Simulation summary

1. BaCaGeS4 [P21/m]: r²SCAN+rVV10 hole effective mass along the b axis 0.36 m_e, hole effective mass along a direction 22° from [101] 3.5 m_e, hole effective mass along a direction 8° from [10−1] 6.9 m_e
2. La3Fe2Cu2Si4 [Immm]: r2SCAN Curie-Weiss temperature θ_CW -612 K
3. Y2MnIr3 [P6_3/mmc]: r2SCAN (remark: metallic, and in good metals electrons carry most of the heat) ratio of bulk modulus to shear modulus 2.69, longitudinal wave speed c_L 4.47 km/s, transverse sound velocity 2.23 km/s, Debye-averaged speed of sound 2.50 km/s, Θ_D 285 K, minimum lattice thermal conductivity 0.73 W/(m K)
4. SrCa2Zn2In2 [R-3m]: r2SCAN V/N 28 Å^3/atom
5. Hf6AlSn [P4/mmm]: r2SCAN V_zz(Al) -0.44 ×10²¹ V/m², asymmetry parameter of the electric field gradient at Al 0.00, modulus of the aluminum nuclear quadrupole coupling e²Qq/h 1.55 MHz, highest nuclear quadrupole resonance frequency of aluminum 0.466 MHz, V_zz(Sn) -0.28 ×10²¹ V/m², asymmetry parameter of the electric field gradient at Sn 0.00
6. Li2DyTmSe4 [P2/m]: r2SCAN average QTAIM atomic volume of Li 4.1 Å^3, average QTAIM atomic volume of Dy 16.1 Å^3, average QTAIM atomic volume of Tm 15.0 Å^3, average QTAIM atomic volume of Se 35.7 Å^3
7. Mg3NpO6 [R-3]: r²SCAN+U net spin moment 0.0 μ_B/atom
8. Y3RhPt2Zn2In [Amm2]: r2SCAN imaginary part of the interband dielectric function at 0.5 eV 96, imaginary part of the interband dielectric function at 0.75 eV 54, imaginary part of the interband dielectric function at 1 eV 30, imaginary part of the interband dielectric function at 1.25 eV 24, imaginary part of the interband dielectric function at 1.5 eV 19, imaginary part of the interband dielectric function at 2 eV 11
9. W3Mo3Al2 [R32]: r2SCAN V/N 15 Å^3/atom
10. La5In3S [P-1]: r2SCAN 5d-projected local density of states at the Fermi level per eV per lanthanum atom 0.93, 4f-projected local density of states at the Fermi level per eV per lanthanum atom 0.096, 5s-projected local density of states at the Fermi level per eV per indium atom 0.027, 5p-projected local density of states at the Fermi level per eV per indium atom 0.60, 3p-projected local density of states at the Fermi level per eV per sulfur atom 0.052
11. Ag5SbO5 [C2/m]: r2SCAN (remark: elastically unstable) density 7.80 g/cm³
12. Sc3Hf4Zr [Pmm2]: r2SCAN 3d-projected local density of states at the Fermi level per eV per scandium atom 0.63, 5d-projected local density of states at the Fermi level per eV per hafnium atom 0.85, 4d-projected local density of states at the Fermi level per eV per zirconium atom 0.64
13. Cs2Pd2Au [R-3m]: r²SCAN+rVV10 modulus of the palladium nuclear quadrupole coupling e²Qq/h 121 MHz, highest nuclear quadrupole resonance frequency of palladium 36.4 MHz
14. LaAgSn [P6_3mc]: r2SCAN incompressibility 66 GPa
15. La6NiRh2 [P21/c]: r2SCAN V_zz(Ni) 5.09 ×10²¹ V/m², asymmetry parameter of the electric field gradient at Ni 0.38, modulus of the nickel nuclear quadrupole coupling e²Qq/h 19.9 MHz, highest nuclear quadrupole resonance frequency of nickel 10.2 MHz, V_zz(Rh) -11.5 ×10²¹ V/m², asymmetry parameter of the electric field gradient at Rh 0.15
16. gunningite (ZnSO4·H2O): r2SCAN energy separation between the two highest valence bands 0.15 eV
17. V2CoRhGe2 [Pm]: r2SCAN incompressibility 189 GPa
18. G-phase Ta6Co16Ge7: r2SCAN net spin moment 0.0 μ_B/atom
19. Ag6HfF12 [R-3]: r2SCAN occupation n_4d per Ag atom 9.7, barycentre of the filled part of the Ag 4d band referenced to the Fermi energy -1.68 eV, occupation n_5d per Hf atom 1.5, barycentre of the filled part of the Hf 5d band referenced to the Fermi energy -5.59 eV, occupation n_2p per F atom 5.6, barycentre of the filled part of the F 2p band referenced to the Fermi energy -4.38 eV
20. MnTaTe4 [P-3m1]: r²SCAN+rVV10 L* value 69, CIELAB a* -2, yellowness (b*) 9, metric chroma C*_ab 9
21. PdAu5Ga4 [C2/m]: r2SCAN occupation n_4d per Pd atom 9.3, barycentre of the filled part of the Pd 4d band referenced to the Fermi energy -3.73 eV, occupation n_5d per Au atom 9.6, barycentre of the filled part of the Au 5d band referenced to the Fermi energy -4.84 eV, occupation n_4s per Ga atom 1.3, barycentre of the filled part of the Ga 4s band referenced to the Fermi energy -6.44 eV
22. FeIr2Zn [C2/m]: r2SCAN N(E_F) with SOC 0.58 per eV per atom, atomisation energy per atom including spin-orbit effects 4.87 eV/atom
23. Cu4CrS4 [I-42m]: r2SCAN elastic tensor component C11 123 GPa, elastic tensor component C12 58.1 GPa, elastic tensor component C13 67.7 GPa, elastic tensor component C33 102 GPa, elastic tensor component C44 34.6 GPa, elastic tensor component C66 47.6 GPa
24. LaRh2SnAs [P4/nmm]: r2SCAN intraband plasma frequency 3.45 eV, rms electron group velocity at E_F 4.70 ×10⁵ m/s, product of electrical resistivity ρ and carrier mean free path λ 20.7 ×10⁻¹⁶ Ω m², minimum plasma frequency 2.91 eV, maximum plasma energy ħω_p 3.69 eV, ρ × λ (best axis) 17.5 ×10⁻¹⁶ Ω m²